[r2SCAN] (V_O + H) near the interface of β-Ga2O3(-201) with overlying amorphous Al2O3, 5.0 Å from interface 1 on the amorphous Al2O3 side (remark: one site in one model; shallow levels aren't counted; the passivant doesn't stay bonded at the defect): favoured charge state q at E_F = E_VBM of β-Ga2O3 = 3 e, stable charge state at E_F = CBM of β-Ga2O3 = 1 e
[HSE06] interstitial H close to the a-SiO2/(010)-oriented β-Ga2O3 interface, 5.3 Å into the β-Ga2O3 from interface 2, bonded to 1 O at charge +1, bonded to 1 O at charge -1 (remark: one site in one model; shallow levels aren't counted; the H stays a proton, with its electrons on the stack's own atoms): favoured charge state q at E_F = E_VBM of β-Ga2O3 = 1 e, stable charge state at E_F = CBM of β-Ga2O3 = -1 e